First-principles data

ordered Sr0.5Ca0.5NbNO2 (space group No. 107) | Hartree-Fock (remark: doubtful: the cell and its end members may not have kept one structure) | energy of mixing from SrNbNO2 and CaNbNO2 in the P4mm structure: 1.568 meV/atom